RbC$_4$O$_3$SF$_9$ (P2$_1$/c)
functional: r2SCAN+rVV10
electron mass within layers: 3.8 m_e
electron density of states mass: 5.7 m_e
effective density of conduction states at 300 K: 3.4e+20 per cm³
distance to the next conduction band: 0.00 eV
hole mass: 4.6 m_e
hole mass within layers: 3.1 m_e

HfMoSn$_4$ (I4/mcm)
functional: r²SCAN
bulk modulus: 105 GPa

Li$_5$VO$_4$F (Cc)
functional: HSE
sizes of the largest moments within atomic spheres (V): 0.72 μB

Fr$_2$HgSe (Fm$\bar{3}$m)
functional: r2SCAN+rVV10 shifted to the HSE06 gap
refractive index at long wavelengths: 2.45
electronic permittivity: 5.99
refractive index at 589 nm: 2.89
onset of direct absorption at 1 per μm: 2.49 eV
calculated onset above band gap: 0.22 eV
onset of direct absorption at 10 per μm: 2.53 eV

K$_2$Sr$_3$Si$_3$O$_{10}$ (C2/c)
functional: r²SCAN
mean Bader charge (K): 0.84 e
mean Bader charge (Sr): 1.64 e
mean Bader charge (Si): 3.30 e
mean Bader charge (O): -1.65 e

Sr$_2$Eu(AsO$_4$)$_2$ (R$\bar{3}$m)
functional: HSE
calculated least direct gap: 2.16 eV

Sc8CoAl2 (Immm)
functional: r²SCAN
field gradient Vzz (Co): 5.58 ×10²¹ V/m²
field gradient's asymmetry (Co): 0.70
quadrupole coupling size (Co): 56.7 MHz
highest NQR line (Co): 11.5 MHz
field gradient Vzz (Al): -0.80 ×10²¹ V/m²
field gradient's asymmetry (Al): 0.38

K2CeAu2Se4 (#12)
functional: HSE
calculated band gap: 0.91 eV

Sr$_2$MgMoN$_4$ (Pmmn)
functional: HSE
calculated least direct gap: 2.64 eV
calculated band gap with spin-orbit coupling: 2.58 eV

Sr$_3$Au$_4$In$_7$ (C2/m)
functional: r²SCAN
mean Bader charge (Sr): 1.40 e
mean Bader charge (Au): -1.23 e
mean Bader charge (In): 0.10 e

Mg$_2$PtAl (P6$_3$/mmc)
functional: r²SCAN
states at Fermi level with spin-orbit coupling: 0.26 per eV per atom
cohesive energy with spin-orbit coupling: 3.79 eV/atom

YTaRh$_2$Sb$_2$ (Pmn2$_1$)
functional: r²SCAN
hole mass (along a): 0.38 m_e
hole mass (along c): 0.65 m_e
hole mass (along b): 31 m_e

RaTiF6 (R-3m)
functional: r2SCAN shifted to the HSE06 gap
refractive index at 589 nm (across c): 1.60
refractive index at 589 nm (along c): 1.62

Ga$_2$Te$_2$BrCl (Cm)
functional: r2SCAN+rVV10
volume: 31.6 Å³ per atom

Ru3Ir (P63/mmc), 193Ir Mössbauer spectrum
functional: r²SCAN
isomer shift against Ir metal (Ir): 1.09 mm/s

Zr3Pt3Zn2Al (Amm2)
functional: r²SCAN
resistivity times mean free path along worst axis: 38.4 ×10⁻¹⁶ Ω m²

La$_4$Zn$_2$Al (R$\bar{3}$m)
functional: r²SCAN
formation energy: -0.24 eV per atom

ZrSnSe$_4$ (Cmc2$_1$)
functional: r2SCAN+rVV10
volume: 26.6 Å³ per atom

Sr3CaMn2O5S2 (I-4m2)
functional: r²SCAN
mean Bader charge (Sr): 1.58 e
mean Bader charge (Ca): 1.47 e
mean Bader charge (Mn): 1.71 e
mean Bader charge (O): -1.32 e
mean Bader charge (S): -1.50 e

Pd$_3$Sb$_2$S$_2$ (I2$_1$3), recoil-free γ-ray resonance absorption by antimony-121
functional: r²SCAN
isomer shift against InSb (Sb): -3.45 mm/s
quadrupole coupling (Sb): -6.12 mm/s
field gradient Vzz (Sb): 14.0 ×10²¹ V/m²
field gradient's asymmetry (Sb): 0.00

La2Ir4InGe3 (P-4m2)
functional: r²SCAN
volume: 19.4 Å³ per atom

La4CuNiO8 (C2/m)
functional: r2SCAN+U
energy above hull: 21 meV/atom
density: 7.04 g/cm³

Ni2Pt2Cu3 (C2/m)
functional: r²SCAN
nearest neighbours (Ni–Ni): 2.55 Å
nearest neighbours (Cu–Cu): 2.58 Å
nearest neighbours (Pt–Cu): 2.58 Å

La$_4$Sn$_2$O (I4/mmm)
functional: r²SCAN
absorption of a small sphere in water (400 to 700 nm): 17 μm²/μm³
absorption of a small sphere in water (700 to 1350 nm): 6.6 μm²/μm³